Computed values

Zn2CuBa2 (space group C2/m) by r²SCAN -> unscreened plasma energy of free electrons 2.82 eV, least unscreened plasma energy over polarisations 2.31 eV, lowest plasmon 7.62 eV, plasmonic quality −ε1/ε2 at 633 nm 1.1, sunlight absorbed by an opaque piece 33 %, daylight through a 10 nm film 45 %
AlGa2AgSc4 (space group R-3m) by r²SCAN -> unscreened plasma energy of free electrons 3.11 eV, least unscreened plasma energy over polarisations 3.02 eV, lowest plasmon 13.51 eV, sunlight absorbed by an opaque piece 47 %, daylight through a 10 nm film 24 %, width of hyperbolic range 0.00 eV
Ca3Ag3Au2 (space group P-62m) by r²SCAN -> unscreened plasma energy of free electrons 4.64 eV, least unscreened plasma energy over polarisations 4.39 eV, lowest plasmon 9.00 eV, plasmonic quality −ε1/ε2 at 633 nm 1.2, sunlight absorbed by an opaque piece 31 %, daylight through a 10 nm film 44 %
gold(I) phosphide (space group Pmmn) by r²SCAN -> unscreened plasma energy of free electrons 4.24 eV, least unscreened plasma energy over polarisations 3.31 eV, lowest plasmon 11.19 eV, plasmonic quality −ε1/ε2 at 633 nm 0.15, sunlight absorbed by an opaque piece 39 %, daylight through a 10 nm film 20 %
Ga4Cu4Sc3 (space group Immm) by r²SCAN -> unscreened plasma energy of free electrons 3.90 eV, least unscreened plasma energy over polarisations 3.67 eV, lowest plasmon 14.33 eV, plasmonic quality −ε1/ε2 at 633 nm 0.17, sunlight absorbed by an opaque piece 41 %, daylight through a 10 nm film 28 %
SrMgZn10 (space group Pmmm) by r²SCAN -> unscreened plasma energy of free electrons 5.73 eV, least unscreened plasma energy over polarisations 5.18 eV, lowest plasmon 11.47 eV, plasmonic quality −ε1/ε2 at 633 nm 0.42, sunlight absorbed by an opaque piece 27 %, daylight through a 10 nm film 15 %
SnPt7P2 (space group I4/mmm) by r²SCAN -> unscreened plasma energy of free electrons 3.37 eV, least unscreened plasma energy over polarisations 3.17 eV, lowest plasmon 21.40 eV, plasmonic quality −ε1/ε2 at 633 nm 0.12, sunlight absorbed by an opaque piece 40 %, daylight through a 10 nm film 23 %
Rh6YP4 (space group P-6) by r²SCAN -> unscreened plasma energy of free electrons 2.13 eV, least unscreened plasma energy over polarisations 1.54 eV, lowest plasmon 21.54 eV, sunlight absorbed by an opaque piece 49 %, daylight through a 10 nm film 20 %, width of hyperbolic range 0.00 eV